Computed values

Crystal; Symmetry; Case; Method; Remark; Result
alpha-Al2O3; R-3c; Ca–vacancy complex (Ca(Al)–V(Al)), charge -3, spin 1/2, about C1 symmetry, nucleus: Al with 6 O at 1.82 to 1.97 Å, 3.86 Å from the atom with the most spin; PBEsol on HSE06 geometries; -; net spin on the atom (in its Voronoi cell) 0.012 electrons
rutile SnO2; P42/mnm; Hg on Sn's site, charge -1, spin 1/2, about C2h symmetry, nucleus: Sn with 6 O at 2.05 to 2.07 Å, 6.73 Å from the atom with the most spin, mean of 2 alike; r²SCAN on HSE06 geometries; -; net spin on the atom (in its Voronoi cell) 0.002 electrons
Si; -; defect pair of a substitutional Au dopant and vanadium in an interstitial position, charge +2, spin 1, about C2v symmetry, nucleus: Si with 4 Si at 2.35 to 2.42 Å and 1 V at 2.77 Å, 2.77 Å from the atom with the most spin, mean of 4 alike; r²SCAN on HSE06 geometries; -; net spin on the atom (in its Voronoi cell) 0.057 electrons
zinc-blende Si0.5Ge0.5; -; Co atom occupying a Si lattice site, an ordered alloy, charge -2, spin 3/2, about Td symmetry, nucleus: Ge with 4 Si at 2.39 to 2.41 Å, 6.05 Å from the atom with the most spin, mean of 12 alike; DD-PBE0 on HSE06 geometries; -; net spin on the atom (in its Voronoi cell) 0.014 electrons
monoclinic ZrO2; P21/c; Ga–vacancy complex (Ga(Zr)–V(O)), charge +2, spin 1/2, on the O site with 3 Zr at a mean 2.09 Å, about C1 symmetry, nucleus: Ga with 5 O at 1.92 to 2.03 Å, part of the defect, 1.97 Å from the atom with the most spin; PBEsol on HSE06 geometries; -; net spin on the atom (in its Voronoi cell) -0.007 electrons
GaN; -; Fe–N complex (Fe(Ga)–N(i)), charge -1, spin 3/2, about Cs symmetry, nucleus: Fe with 5 N at 1.91 to 2.10 Å, part of the defect and with the most spin; PBEsol on HSE06 geometries; -; net spin on the atom (in its Voronoi cell) 2.659 electrons
HfSiO4; I41/amd; Ti–Y complex (Ti(Hf)–Y(Hf)), charge 0, spin 1/2, about C1 symmetry, nucleus: Hf with 8 O at 2.08 to 2.69 Å, 4.74 Å from the atom with the most spin; PBEsol on HSE06 geometries; -; net spin on the atom (in its Voronoi cell) 0.002 electrons
InP; -; Na atom occupying an In lattice site, charge -1, spin 1/2, about C3v symmetry, nucleus: In with 4 P at 2.55 to 2.56 Å, 6.18 Å from the atom with the most spin, mean of 3 alike; DD-PBE0 on HSE06 geometries; -; net spin on the atom (in its Voronoi cell) 0.006 electrons
4H-SiC; -; Mg–O complex (Mg(Si)–O(C)), 4H polytype, charge +1, spin 1/2, on the hexagonal site of C and the quasi-cubic site of Si, about C1 symmetry, nucleus: C with 3 Si at 1.85 to 1.86 Å and 1 Mg at 2.16 Å, with the most spin; r²SCAN on HSE06 geometries; -; net spin on the atom (in its Voronoi cell) 0.453 electrons
sinoite (Si2N2O); -; N–O complex (N(O)–O(N)), charge +1, spin 1/2, about C1 symmetry, nucleus: Si with 4 N at 1.70 to 1.72 Å, 1.7 Å from the atom with the most spin; HSE; -; "net spin on the atom (in its Voronoi cell) -0.001 electrons; net s spin on the atom (in its PAW sphere) -0.003 electrons; net p spin on the atom (in its PAW sphere) -0.009 electrons; net d spin on the atom (in its PAW sphere) 0.005 electrons"
zinc-blende GaAs; F-43m; Be on Ga's site next to O on As's site, charge -1, spin 1/2, about Cs symmetry, nucleus: As with 4 Ga at 2.46 Å, 6.21 Å from the atom with the most spin, mean of 2 alike; PBEsol on HSE06 geometries; this charge is never the stable one; net spin on the atom (in its Voronoi cell) 0.017 electrons
HfO2; Pca21; Lu on Hf's site, charge 0, spin 1/2, about C1 symmetry, nucleus: Lu with 7 O at 2.13 to 2.43 Å, part of the defect, 4.66 Å from the atom with the most spin; DD-PBE0 on HSE06 geometries; "a lower, rearranged state exists; the defect's images may have set the spin's place; the electron may be partly the host's own"; net spin on the atom (in its Voronoi cell) 0.006 electrons
cubic Y2O3; Ia-3; Zn on Y's site, charge 0, spin 1/2, on the Y site with 6 O at a mean 2.28 Å, about C1 symmetry, nucleus: Zn with 4 O at 2.00 to 2.21 Å, part of the defect, 2.86 Å from the atom with the most spin; PBEsol on HSE06 geometries; a lower, rearranged state exists; net spin on the atom (in its Voronoi cell) 0.004 electrons
beta-Si3N4; -; P–Ti complex (P(Si)–Ti(Si)), charge 0, spin 1/2, about C1 symmetry, nucleus: Ti with 4 N at 1.91 to 1.98 Å, part of the defect and with the most spin; HSE; -; "net spin on the atom (in its Voronoi cell) 0.828 electrons; net s spin on the atom (in its PAW sphere) 0.007 electrons; net p spin on the atom (in its PAW sphere) 0.009 electrons; net d spin on the atom (in its PAW sphere) 0.780 electrons"
wurtzite AlN; P63mc; Re on Al's site, charge -1, spin 5/2, about C3v symmetry, nucleus: Re with 4 N at 2.09 to 2.15 Å, part of the defect and with the most spin; DD-PBE0 on HSE06 geometries; -; net spin on the atom (in its Voronoi cell) 3.434 electrons
ZnO; -; Ag–Na complex (Ag(Zn)–Na(Zn)), charge 0, spin 1, about Cs symmetry, nucleus: Ag with 4 O at 2.06 to 2.13 Å, part of the defect and with the most spin; HSE; -; "net spin on the atom (in its Voronoi cell) 0.601 electrons; net s spin on the atom (in its PAW sphere) -0.013 electrons; net p spin on the atom (in its PAW sphere) 0.013 electrons; net d spin on the atom (in its PAW sphere) 0.572 electrons; net f spin on the atom (in its PAW sphere) 0.002 electrons"